PdSnSe4 [C2/m], neutral Se vacancy (next to 1 Pd and 2 Sn), 36-atom cell, from the pure elements; optB88-vdW (remark: doubtful: it includes the strain energy of another functional's geometry); E_f 1.34 eV